DFT results

Calculations on OsGe [P213, no. 198] with WC yield an absorption edge at α = 10 μm⁻¹ of 0.904 eV, a spectral reflectance at 589 nm of 48.81 %, a n at 589 nm of 4.568, an imaginary part of the refractive index at 589 nm of 2.166, a n at 193 nm of 2.648 and an imaginary part of the refractive index at 193 nm of 2.915. With LC-ωPBE, we obtain for Na2Te2AsPO10 [P1] an absorption edge at α = 10 μm⁻¹ of 10.33 eV, a spectral reflectance at 589 nm of 5.265 %, a n at 589 nm of 1.596, an imaginary part of the refractive index at 589 nm of 0.000, a n at 193 nm of 1.694 and an imaginary part of the refractive index at 193 nm of 0.000. Calculations on AgSbSe [Pnma, no. 62] with mBJ yield an absorption edge at α = 10 μm⁻¹ of 1.549 eV, a spectral reflectance at 589 nm of 33.58 %, a n at 589 nm of 3.468, an imaginary part of the refractive index at 589 nm of 0.961, a n at 193 nm of 1.823 and an imaginary part of the refractive index at 193 nm of 1.747. Calculations on ZrTeSe4 [P2/m, no. 10] with r2SCAN+rVV10 yield an absorption edge at α = 10 μm⁻¹ of 1.385 eV, a spectral reflectance at 589 nm of 44.63 %, a n at 589 nm of 3.492, an imaginary part of the refractive index at 589 nm of 2.247, a n at 193 nm of 1.094 and an imaginary part of the refractive index at 193 nm of 1.631. Calculations on Ca4GeTe5 [I4, no. 79] with r2SCANh yield an absorption edge at α = 10 μm⁻¹ of 2.803 eV, a spectral reflectance at 589 nm of 25.21 %, a n at 589 nm of 3.017, an imaginary part of the refractive index at 589 nm of 0.000, a n at 193 nm of 1.874 and an imaginary part of the refractive index at 193 nm of 2.094. With HSE06, we obtain for PdSiSe3 [C2/m] an absorption edge at α = 10 μm⁻¹ of 2.411 eV, a spectral reflectance at 589 nm of 30.08 %, a n at 589 nm of 3.429, an imaginary part of the refractive index at 589 nm of 0.041, a n at 193 nm of 2.316 and an imaginary part of the refractive index at 193 nm of 1.828. With PBEsol, we obtain for BaSnF6 [R-3m, no. 166] an absorption edge at α = 10 μm⁻¹ of 6.239 eV, a spectral reflectance at 589 nm of 5.180 %, a n at 589 nm of 1.589, an imaginary part of the refractive index at 589 nm of 0.000, a n at 193 nm of 1.923 and an imaginary part of the refractive index at 193 nm of 0.211. With r2SCAN, we obtain for In2S3 [Cc, no. 9] an absorption edge at α = 10 μm⁻¹ of 3.201 eV, a spectral reflectance at 589 nm of 20.52 %, a n at 589 nm of 2.656, an imaginary part of the refractive index at 589 nm of 0.020, a n at 193 nm of 2.197 and an imaginary part of the refractive index at 193 nm of 1.784. When In2S3 (γ, P-3m1) is measured, the refractive index is 3.06 (300 K, As-doped). With DD-r2SCANH, we obtain for B4C2SeS [I-4, no. 82] an absorption edge at α = 10 μm⁻¹ of 4.914 eV, a spectral reflectance at 589 nm of 22.30 %, a n at 589 nm of 2.790, an imaginary part of the refractive index at 589 nm of 0.002, a n at 193 nm of 4.294 and an imaginary part of the refractive index at 193 nm of 1.028. With PBEsol, we obtain for MgYGaS4 [Imma, no. 74] an absorption edge at α = 10 μm⁻¹ of 2.680 eV, a spectral reflectance at 589 nm of 25.12 %, a n at 589 nm of 3.004, an imaginary part of the refractive index at 589 nm of 0.116, a n at 193 nm of 2.443 and an imaginary part of the refractive index at 193 nm of 1.859. Calculations on CaSnGeP2 [R3m, no. 160] with r2SCAN+rVV10 yield an absorption edge at α = 10 μm⁻¹ of 0.931 eV, a spectral reflectance at 589 nm of 43.37 %, an imaginary part of the refractive index at 589 nm of 1.616, a n at 193 nm of 0.638 and an imaginary part of the refractive index at 193 nm of 2.235. Calculations on AlB3N2P2 [Cm, no. 8] with r2SCAN+D3(BJ) yield an absorption edge at α = 10 μm⁻¹ of 2.678 eV, a spectral reflectance at 589 nm of 24.45 %, a n at 589 nm of 2.957, an imaginary part of the refractive index at 589 nm of 0.001, a n at 193 nm of 2.619 and an imaginary part of the refractive index at 193 nm of 1.523. Calculations on Na5LiBi2O8 [Cmmm, no. 65] with r2SCAN yield an absorption edge at α = 10 μm⁻¹ of 2.145 eV, a spectral reflectance at 589 nm of 19.25 %, a n at 589 nm of 2.470, an imaginary part of the refractive index at 589 nm of 0.441, a n at 193 nm of 1.686 and an imaginary part of the refractive index at 193 nm of 1.036. Calculations on Mg4Cd3Hg3S2Se8 [Pm, no. 6] with PBEsol yield an absorption edge at α = 10 μm⁻¹ of 2.096 eV, a spectral reflectance at 589 nm of 25.10 %, a n at 589 nm of 2.922, an imaginary part of the refractive index at 589 nm of 0.473, a n at 193 nm of 2.102 and an imaginary part of the refractive index at 193 nm of 1.616. Calculations on ScTaO4 [Pnc2, no. 30] with PBEsol yield an absorption edge at α = 10 μm⁻¹ of 4.157 eV, a spectral reflectance at 589 nm of 17.60 %, a n at 589 nm of 2.446, an imaginary part of the refractive index at 589 nm of 0.000, a n at 193 nm of 1.991 and an imaginary part of the refractive index at 193 nm of 1.722. With AK13, we obtain for ZnCd4Se2S3 [C2, no. 5] an absorption edge at α = 10 μm⁻¹ of 3.608 eV, a spectral reflectance at 589 nm of 16.23 %, a n at 589 nm of 2.349, an imaginary part of the refractive index at 589 nm of 0.000, a n at 193 nm of 2.138 and an imaginary part of the refractive index at 193 nm of 1.224.